Simulation summary

Nb₃Co [P4/mmm] by LDA => calculated energy gap 0.00 eV
Bi2Si3O9 [P63/m], +2.4% uniaxial strain along [1-100] by LAK => calculated energy gap 4.36 eV
La5Y3Sb8 [R-3m], +0.75% biaxial strain in the (0001) plane by HSE06 => calculated energy gap 0.00 eV
AuScTe2 [I-42d] by LDA => calculated energy gap 0.89 eV
Rb2NbO3F [I4mm] by DSH => calculated energy gap 4.52 eV
Cs₂SnIClBr₂ [Pm] by HSE06 => calculated energy gap 1.12 eV
ordered Hf₀.₂Zr₀.₄Ti₀.₄O₂ [R3m], at a pressure of 5 GPa by vdW-DF-C09 => calculated energy gap 1.86 eV
Zn₃Ga₂Se₆ [R3] by HSE06 => calculated energy gap 2.24 eV
TlCdCrBr₆ [P312] by rSCAN => calculated energy gap 1.79 eV
WMo₂O₈ [P-3m1], (001) biaxial strain, ε∥ = +3%, ε⊥ = 0 by HSE06 => calculated energy gap 0.00 eV
Ag₂AuSb₄ [C2/m], (001) biaxial strain, ε∥ = +1%, ε⊥ = 0 by HSE06 => calculated energy gap 0.00 eV
SrPbCo₄C₄ [I422] by HSE06 => calculated energy gap 0.00 eV
Ag₂GeSTe₂ [Cmc2₁] by B1WC => calculated energy gap 0.65 eV
ordered Sn₀.₅Ge₀.₅O [Pc], (010) plane strained biaxially by +1% by DD-RSH-CAM => calculated energy gap 2.68 eV
Ba2PtF6 [I4/mmm] by LDA (remark: doubtful: a missing or small moment may come from starting with too little spin, or none) => calculated energy gap 0.00 eV
CB₄Cl₆O [R3m], +1.5% shear deformation between [0001] and [11-20] by DD-RSH-CAM => calculated energy gap 7.73 eV
LaPtSn [F-43m] by LDA => calculated energy gap 0.00 eV
MgSnSe2 [P4/mmm], on the lattice of MgPbSe2 by r2SCAN => calculated energy gap 0.00 eV
Fe3Co2PtNi2 [Fmmm] by HSE06 (remark: doubtful: the cell isn't fully relaxed) => calculated energy gap 0.00 eV
MgRhSi₂ [P2₁/m] by HSE06 => calculated energy gap 0.00 eV
MnNi₆Hg [P4/mmm] by PBEsol => calculated energy gap 0.00 eV
Co₃P₄ [Immm] by TASK => calculated energy gap 0.00 eV
XeC₂O₄F₂ [C2/m], at a pressure of 6 GPa by LDA => calculated energy gap 2.62 eV
Ta₃Pd₂ [I4/mmm] by LAK => calculated energy gap 0.00 eV